Task: estimate the PBEsol result for BaGeAs2O8 in C2/m.
Answer: V/N 13.9 Å³/atom

Q: What does LDA give for La2Ir2Zn in Immm (on the lattice of La2Ni2Zn)?
A: The calculated bandgap energy is 0.00 eV.

Task: estimate the optPBE-vdW result for Sn$_2$Hf in I4/mcm.
Answer: DOS within ~0.4 eV of E$_F$ 0.602 states/eV per atom

Task: estimate the PBEsol result for Ta2V2CN3 in Pm.
Answer: DOS within ~0.2 eV of E$_F$ 0.510 states/eV per atom, VRH shear modulus G 219.5 GPa, Young's modulus E in the Hill approximation 541.3 GPa, Poisson's ratio (Hill) 0.233, polycrystalline longitudinal sound velocity 7.553 km s⁻¹ and transverse wave speed c$_T$ in a polycrystalline solid 4.456 km s⁻¹